DFT results

Compound  Space group  System  Functional  Remark  Result
one Ga atom on free-standing graphene with a divacancy whose 4 rim atoms are replaced by N  -  where it lands  r2SCAN+rVV10  -  net Bader charge of Ga 1.72 e; local magnetic moment on the Ga atom from Hirshfeld partitioning 0.00 Bohr magnetons; N↑ − N↓ 0 Bohr magnetons; minimum Ga–N distance 1.91 Å
bare TiN(100) surface  -  reaction [C4H9S]* + MoOCl4 → Cl* + [C4H9S]MoOCl3* at a full inhibitor layer of butanethiol (bound by BuSH → C4H9S* + ½ H2; 5.6 per nm²), less one molecule per cell,, lateral cell area: 1.78 nm²  rev-vdW-DF2//r2SCAN+rVV10  not checked against measurements; in the adsorbed product the ligand only bridges to the surface; other bonds change too; the reference layer relaxed to a lower form  ΔE_rxn (separated reactants → adsorbed products) -1.07 eV
amorphous Al2O3 with 7.2 OH per nm²  -  reaction O-[C4H12NSi]* + Mo(NtBu)2(NMe2)2 → O-Mo(NtBu)2(NMe2)* + [C4H12NSi]NMe2 (Mo(NtBu)2(NMe2)2 = bis(tert-butylimido)bis(dimethylamido)molybdenum) at a full inhibitor layer of bis(dimethylamino)dimethylsilane (bound by SiMe2(NMe2)2 + H* → SiC4H12N* + C2H7N; 1.8 per nm²), 1.11 nm² cell  rev-vdW-DF2//r2SCAN+rVV10  not checked against measurements; one patch of a glass that a learned potential made; the slab has a lower form  ΔE_rxn (separated reactants → adsorbed products) 2.91 eV
reaction Ir(MeCp)* + O* → Ir* + cyclo[C(CH3)(O)CHCHCHCH]* on Ir(111)  -  -  optB88-vdW//rev-vdW-DF2  the same calculation in rev-vdW-DF2 missed its lab check; the saddle is only one stage's, and another may be higher; a much lower path may exist; DFT didn't follow the whole path  Ea relative to separately adsorbed reactants 1.98 eV
BHN(CH3)2* dissociation into N(CH3)2* and BH* on Mo(110)  -  -  rev-vdW-DF2  this method missed its lab check  reaction barrier measured from the adsorbed reactant 1.36 eV
reactant complex of the gas-phase reaction HfCp2Cl2 + Si(OH)(NH2)3 → Hf(OSi(NH2)3)Cp2Cl + HCl  -  singlet; second reactant: a molecular model of a silanol on nitride; surface modeled: silicon nitride  ωB97M-V//ωB97X-D3(BJ)  not checked against measurements  enthalpy relative to the separated reactants at 298 K -35.7 kJ mol⁻¹
wurtzite Al0.67Sc0.33N with P on 8.33% of the anion sites  -  stress-free, one quasi-random Al32Sc16P4N44 cell  LDA  the same calculation in r2SCAN+rVV10 missed its lab check  electronic dielectric constant in the basal plane 5.95; out-of-plane optical dielectric constant (parallel to c) 6.53
two-atom system of uncharged Sb and La in free space  -  most stable electronic state found within the spin-unrestricted approach  scalar-relativistic r2SCAN  -  number of unpaired electrons (nα − nβ) at r = 0.8 Å 4; number of unpaired electrons (nα − nβ) at r = 0.9 Å 6; number of unpaired electrons (nα − nβ) at r = 1 Å 2; number of unpaired electrons (nα − nβ) at r = 1.1 Å 2; number of unpaired electrons (nα − nβ) at r = 1.2 Å 2; number of unpaired electrons (nα − nβ) at r = 1.3 Å 2
reaction Ti(N(CH3)2)2Cl2(g) + 4 Al(CH3)2Cl(g) + 3/2 H2(g) → TiAl(s) + 3 Al(CH3)Cl2(g) + 2 CH3NCH2(g) + 5 CH4(g)  -  -  ωB97M-V with measured sublimation enthalpies and rev-vdW-DF2's formation energy of the solid  this method missed its lab check  ΔrH(298 K) -0.50 eV
diamond cubic Si  Fd-3m  Te on Si's site next to a vacancy of Si, net spin 1 μB at charge -1 and 0 μB at charge -2  HISS  it has rearranged away from the named sites; such values missed their lab check  Franck-Condon photoionization energy for electron release from charge -2 0.43 eV; vertical emission energy for radiative hole capture at charge state -2 0.99 eV
Si(CH3)2(OSiH3)2 + H2O → Si(OH)(CH3)2(OSiH3) + SiH3(OH) (in water)  -  undissociated solutes at 1 mol L⁻¹ in pure water, no explicit solvent molecules  ωB97M-V/SMD//B3LYP-D4  checked against only a few measurements  ΔG at 25 °C 7.5 kJ mol⁻¹; electronic reaction energy 20.8 kJ mol⁻¹
TaN(100) (cubic, clean, distorted)  -  surface Ta atom (bonded to 5 N, and to C of the adsorbate; 0.3 Å below the adsorbate-free surface's top heavy atom; one of 2 alike) beside intact adsorbed Mo(CO)6, surface coverage 0.65 nm⁻²  RPBE ΔSCF on r2SCAN+rVV10 geometries  its lab check passed, but had no case like this; the thin slab distorts; the surface is metastable, as it has a lower form; the slab is probably too thin, so it may be 0.4 eV off; its calibration, in a metal, may not carry over  Ta 4f7/2 core-level binding energy relative to EF (calibrated against one experimental peak) 23.38 eV
tin-doped P6₃mc GaN with 2.08% substitution on the gallium sublattice (9.2×10²⁰ dopant atoms/cm³)  -  periodic charge-neutral doping, pristine r2SCAN lattice constants, SOC not included  LAK on r2SCAN geometries  the same calculation in HSE06 missed its lab check  calculated energy gap change of the dopant-free host with an equal number of excess electrons in a homogeneous neutralizing background -0.016 eV; upward shift of the absorption onset energy (pristine host, same electron density, uniform neutralising background) 1.277 eV; electron effective mass from the plasma frequency (undoped host in jellium, same n) 0.419 m_e; unscreened plasma frequency of the undoped host with the same number of electrons in a jellium background 1.74 eV
bare tungsten(110)  -  reaction Hf(NMe2)4 → Hf(NMe2)3* + NMe2* (Hf(NMe2)4 = tetrakis(dimethylamido)hafnium) at a full inhibitor layer of thiophene (bound by thiophene → C4H4S*; 2.7 per nm²), lateral cell area: 1.48 nm²  r2SCAN+rVV10  not checked against measurements; other bonds change too  ΔE_rxn (separated reactants → adsorbed products) -0.80 eV
wurtzite-type AlN with lanthanum substituted on 8.33% of the cation sites  -  uniform switching path through layered-hexagonal, (0001) film, ε_biax = -3%, one quasirandom Al44La4N48 cell  HSE06 on r2SCAN+rVV10 geometries  -  calculated bandgap (at the transition state) 3.27 eV
gas-phase dissociative electron attachment e⁻ + HfCp2(OH) → HfCp2 + OH⁻  -  -  ωB97M-V//ωB97X-D3(BJ)  not checked against measurements; a ground state's spin is unsure  0 K thermochemical threshold energy 3.86 eV